{"formula": "Ni3Pt2Fe3Mn2", "sg": "P4/mmm", "xc": "r²SCAN", "remark": "doubtful", "volume [Å^3/atom]": 13}
{"formula": "La2Ni2In", "sg": "P4/mbm", "case": "+2.4% biaxial strain in the (100) plane", "xc": "r²SCAN", "volume [Å^3/atom]": 23}
{"formula": "ZnPbTe2", "sg": "R3m", "case": "biaxially strained by -1% in the (0001) plane", "xc": "LDA", "conduction-band effective mass [m_e]": 0.27}
{"formula": "BaZrN2", "sg": "R-3m", "xc": "PBEsol", "lowest zone-centre optic mode frequency (negative when imaginary) [cm⁻¹]": -31.72}
{"formula": "SnCdAg2Se4", "sg": "Aem2", "xc": "PET-OMat-S (machine-learned potential)", "bulk modulus B [GPa]": 40}
{"formula": "ScY3O6", "sg": "R3", "case": "[0001] axis strained uniaxially by +0.8%", "xc": "PBEsol", "volume [Å^3/atom]": 14}
{"formula": "Mg2Sr2SiGe", "sg": "Pmc21", "case": "constrained to the Ba2Mg2SiGe lattice", "xc": "r²SCAN+D3(BJ)", "calculated smallest direct gap [eV]": 0.336}
{"formula": "MoCs2F6", "sg": "P-3m1", "xc": "r²SCAN", "calculated VBM–CBM gap [eV]": 0.6}
{"formula": "CuAgRb2Te2", "sg": "P-6m2", "xc": "r²SCAN", "volume [Å^3/atom]": 33}
{"formula": "GaAlAg2S4", "sg": "I-4", "xc": "PET-MAD-S 1.6+D3(BJ) (machine-learned potential)", "c44 [GPa]": 24.76, "Poisson's ratio (Voigt–Reuss–Hill average)": 0.365, "polycrystalline longitudinal elastic wave velocity vl [km/s]": 4.582, "transverse elastic wave velocity in the polycrystal [km/s]": 2.114, "elastic-constant Debye temperature TD [K]": 257.0}
{"formula": "Zn2BeMg2Te5", "sg": "I-4m2", "case": "[110] axis strained uniaxially by -1.6%", "xc": "HSE06", "average transverse strain [%]": 0.573}
{"formula": "Nb4Co3Ni3Cu2", "sg": "Pm", "case": "+1.6% biaxial strain in the (001) plane", "xc": "r²SCAN", "density of electronic states g(E) within roughly 0.4 eV on either side of the Fermi level [states/eV per atom]": 1.222, "E_strain [meV atom⁻¹]": 8.150, "average of the two in-plane principal stresses (tension taken as positive) [GPa]": 6.220}
{"formula": "Al4Cu3La2Mg", "sg": "P-4m2", "case": "biaxially strained by -2.4% in the (100) plane", "xc": "HSE06", "volume [Å^3/atom]": 20}
{"formula": "Co4Ni", "sg": "Immm", "xc": "PET-OMat-S (machine-learned potential)", "G_VRH [GPa]": 95.96, "aggregate Young's modulus Y (VRH) [GPa]": 242.2, "Poisson's ratio (Voigt–Reuss–Hill average)": 0.262, "polycrystalline longitudinal elastic wave velocity vl [km/s]": 5.743, "transverse elastic wave velocity in the polycrystal [km/s]": 3.260, "elastic-constant Debye temperature TD [K]": 487.8}
{"formula": "Al2Ca2Te5", "sg": "P-3m1", "case": "biaxially strained by +0.8% in the (0001) plane", "xc": "r²SCAN+D4", "calculated VBM–CBM gap [eV]": 0.7}
{"formula": "beta-ZrSi", "case": "[100] axis strained uniaxially by +0.75%", "xc": "PBEsol", "density of electronic states g(E) within roughly 0.2 eV on either side of the Fermi level [states/eV per atom]": 0.268, "average band velocity magnitude at EF [10⁵ m/s]": 4.863, "E_strain [meV atom⁻¹]": 0.462, "uniaxial stress σ (positive in tension) [GPa]": 1.262}
{"formula": "GaCs3F6", "sg": "I4/mmm", "xc": "HSE06", "energy at which optical absorption first reaches 10 per micrometre [eV]": 8.985, "reflectance at 589 nm [%]": 3.835, "index of refraction n for 589 nm light": 1.487, "k at 589 nm": 0.000, "index of refraction n for 193 nm light": 1.587, "k at 193 nm": 0.000}
{"formula": "monoclinic Cu2SiS3", "sg": "Cc", "case": "external pressure of 5 GPa", "xc": "PBEsol", "harmonic mean of the directional hole effective masses [m_e]": 0.547}
{"formula": "Hf2WSe3Te3", "sg": "P3m1", "xc": "r²SCAN+rVV10", "calculated density [g/cm^3]": 8.181, "average nearest-neighbor distance ⟨dNN⟩ [Å]": 2.711, "a [Å]": 3.724, "average W-site bond length (6 nearest neighbors) [Å]": 2.758}
{"formula": "MnIrCoAl", "sg": "P4/nmm", "xc": "r²SCAN+SOC", "calculated VBM–CBM gap [eV]": 0.0}
{"formula": "EuI3O9", "sg": "P21/c", "xc": "TASK", "net spin moment [μ_B/atom]": 0.5}
{"formula": "Y3B", "sg": "R-3m", "xc": "PET-OMat-S (machine-learned potential)", "E_form [eV/atom]": 0.1}
{"formula": "CoTa7", "sg": "Im-3m", "xc": "r²SCAN", "a [Å]": 6.482, "calculated density [g/cm^3]": 16.17, "average nearest-neighbor distance ⟨dNN⟩ [Å]": 2.807}
{"formula": "TiBa2OS3", "sg": "Immm", "xc": "PBEsol", "transverse elastic wave velocity in the polycrystal [km/s]": 2.758, "elastic-constant Debye temperature TD [K]": 328.1}
{"formula": "Al2Cr", "sg": "P6/mmm", "xc": "PBEsol+DMFT", "highest long-lived on-site d-electron moment in the paramagnetic (PM) phase [Bohr magnetons]": 0.636, "largest instantaneous d-shell magnetic moment [Bohr magnetons]": 2.122, "quasiparticle mass enhancement factor m*/mb": 1.565}
{"formula": "WMoZrO8", "sg": "Cm", "case": "external pressure of 12 GPa", "xc": "PBEsol", "conduction-band effective mass [m_e]": 2.46}
{"formula": "In2AlN2P", "sg": "P3m1", "xc": "r²SCAN", "calculated density [g/cm^3]": 5.258, "average nearest-neighbor distance ⟨dNN⟩ [Å]": 2.103, "a [Å]": 3.560, "cell length c [Å]": 9.079}
{"formula": "Gd2Ag2In", "sg": "P4/mbm", "xc": "r²SCAN", "lowest zone-centre optic mode frequency (negative when imaginary) [cm⁻¹]": 51.78}
{"formula": "Pt4Ti3Mg", "sg": "R-3m", "xc": "EAM (force field)", "volume [Å^3/atom]": 17}
{"formula": "Ta4Ir5P5", "sg": "I-4", "xc": "r²SCAN", "volume [Å^3/atom]": 18}
{"formula": "BiScTe", "sg": "P4/nmm", "xc": "r²SCAN", "G_VRH [GPa]": 26.89, "aggregate Young's modulus Y (VRH) [GPa]": 70.52, "c11 [GPa]": 102.6, "c12 [GPa]": 67.10, "c13 [GPa]": 28.34, "c33 [GPa]": 110.8}
{"formula": "Au3Co3Fe", "sg": "R3m", "xc": "EAM (force field)", "volume [Å^3/atom]": 14}